We ran r²SCAN, from the optical spectrum on B2N3Ni2Pa3 [I4/mmm, No. 139] and found that its conduction-electron plasma energy is 3.00 eV.

We ran PBEsol, from the optical spectrum on Sc6SbSe5 [C2/m] (wavelength: 633, thickness: 10) and found that its conduction-electron plasma energy is 3.97 eV.

We ran r²SCAN, from the optical spectrum on Sb3Sc4Se [Cmmm, No. 65] and found that its conduction-electron plasma energy is 3.46 eV.

When TbOsGa3 [Pm-3m] is calculated with r²SCAN, from the optical spectrum, the conduction-electron plasma energy is 3.56 eV.

When ReScSi [Pnma, No. 62] is calculated with r²SCAN, from the optical spectrum, the conduction-electron plasma energy is 2.53 eV.

We ran r²SCAN, from the optical spectrum on SiW [P213, No. 198] and found that its conduction-electron plasma energy is 4.12 eV.

When Au2La3N [Cmcm, No. 63] is calculated with r²SCAN+rVV10, from the optical spectrum, the conduction-electron plasma energy is 2.64 eV.

When MnGaGe [P4/nmm] is calculated with r²SCAN, from the optical spectrum, the conduction-electron plasma energy is 4.61 eV.